[r2SCAN on HSE06 geometries] quartz (silicon(IV) oxide) in P3221, #154, substitutional As on the Si site paired with substitutional N on the O site, charge +1, spin 1/2, about C1 symmetry, nucleus: O with 1 Si at 1.67 Å and 1 As at 1.68 Å, 2.78 Å from the atom with the most spin: oxygen-17 quadrupole coupling constant (QCC) = -8.54 MHz, net unpaired spin inside the atomic Voronoi polyhedron = 0.021 electrons
[r2SCAN on HSE06 geometries] baddeleyite-type hafnium(IV) oxide, Co in an interstitial position, charge +3, spin 1, about Ci symmetry, nucleus: O with 1 Co at 1.82 Å and 3 Hf at 2.18 to 2.24 Å, 1.82 Å from the atom with the most spin, mean of 2 alike: oxygen-17 quadrupole coupling constant (QCC) = -4.52 MHz, net unpaired spin inside the atomic Voronoi polyhedron = 0.042 electrons
[r2SCAN on HSE06 geometries] HfSiO4 in I41/amd, Ge on Hf's site, charge -1, spin 1/2, about C2v symmetry, nucleus: O with 1 Si at 1.62 Å, 1 Ge at 2.10 Å and 1 Hf at 2.12 Å, 2.1 Å from the atom with the most spin, mean of 2 alike (remark: this charge is never the stable one): oxygen-17 quadrupole coupling constant (QCC) = 3.25 MHz, net unpaired spin inside the atomic Voronoi polyhedron = 0.036 electrons
[r2SCAN on HSE06 geometries] alpha-quartz GeO2 in P3121, B on Ge's site, charge 0, spin 1/2, about C1 symmetry, nucleus: O with 2 Ge at 1.74 to 1.75 Å, 2.89 Å from the atom with the most spin: oxygen-17 quadrupole coupling constant (QCC) = -7.24 MHz, net unpaired spin inside the atomic Voronoi polyhedron = 0.017 electrons
[r2SCAN on HSE06 geometries] α-aluminum(III) oxide, substitutional F on the O site paired with an O-site vacancy, charge 0, spin 1/2, about C1 symmetry, nucleus: O with 4 Al at 1.84 to 1.98 Å, 3.79 Å from the atom with the most spin: oxygen-17 quadrupole coupling constant (QCC) = 2.35 MHz, net unpaired spin inside the atomic Voronoi polyhedron = 0.020 electrons
[r2SCAN on HSE06 geometries] sinoite (disilicon dinitride oxide), O-on-N antisite defect paired with H in an interstitial position, charge +1, spin 1/2, about C1 symmetry, nucleus: O with 2 Si at 1.61 to 1.62 Å, 2.42 Å from the atom with the most spin (remark: this charge is never the stable one): oxygen-17 quadrupole coupling constant (QCC) = -5.10 MHz, net unpaired spin inside the atomic Voronoi polyhedron = 0.023 electrons
[r2SCAN on HSE06 geometries] bixbyite In2O3 in Ia-3, N on O's site next to N on O's site, charge +1, spin 1/2, about C2 symmetry, nucleus: O with 4 In at 2.13 to 2.24 Å, 2.77 Å from the atom with the most spin, mean of 2 alike: oxygen-17 quadrupole coupling constant (QCC) = 1.73 MHz, net unpaired spin inside the atomic Voronoi polyhedron = 0.027 electrons
[r2SCAN on HSE06 geometries] monoclinic ZrO2 in P21/c, Ge on Zr's site, charge +1, spin 1/2, about C1 symmetry, nucleus: O with 3 Zr at 2.06 to 2.15 Å, 2.62 Å from the atom with the most spin: oxygen-17 quadrupole coupling constant (QCC) = -1.00 MHz, net unpaired spin inside the atomic Voronoi polyhedron = 0.090 electrons
[r2SCAN on HSE06 geometries] indium gallium zinc oxide in P2/m, #10, substitutional N on the O site, Ga and Zn ordered in rows, charge +1, spin 1, on the O site with 2 Ga and 2 Zn at a mean 1.99 Å, about Cs symmetry, nucleus: O with 2 Ga at 1.88 to 1.94 Å and 1 Zn at 2.05 Å, 2.83 Å from the atom with the most spin, mean of 2 alike (remark: this charge is never the stable one; the sign means little, as η is near 1): oxygen-17 quadrupole coupling constant (QCC) = 3.40 MHz
[r2SCAN on HSE06 geometries] wurtzite ZnO in P63mc, Cu on Zn's site next to a vacancy of Zn, charge +1, spin 2, about C1 symmetry, nucleus: O with 1 Cu at 1.90 Å and 3 Zn at 2.01 to 2.03 Å, 1.9 Å from the atom with the most spin, mean of 2 alike (remark: the ground state is unsure; sensitive to the k-mesh): oxygen-17 quadrupole coupling constant (QCC) = -3.56 MHz, net unpaired spin inside the atomic Voronoi polyhedron = 0.207 electrons
[r2SCAN on HSE06 geometries] hafnium zirconate in Pc, #7, substitutional Cu on the Hf site, polar orthorhombic phase, Hf and Zr in alternate (001) planes, charge -1, spin 1, about C1 symmetry, nucleus: O with 1 Cu at 2.09 Å, 1 Hf at 2.13 Å and 2 Zr at 2.13 to 2.25 Å, 2.09 Å from the atom with the most spin: oxygen-17 quadrupole coupling constant (QCC) = -2.27 MHz, net unpaired spin inside the atomic Voronoi polyhedron = 0.144 electrons
[r2SCAN on HSE06 geometries] rutile tin(IV) oxide in P42/mnm, #136, substitutional N on the O site paired with an O-site vacancy, charge +2, spin 1/2, about C2v symmetry, nucleus: O with 3 Sn at 2.02 to 2.09 Å, 4.05 Å from the atom with the most spin, mean of 2 alike: oxygen-17 quadrupole coupling constant (QCC) = 6.87 MHz, net unpaired spin inside the atomic Voronoi polyhedron = 0.001 electrons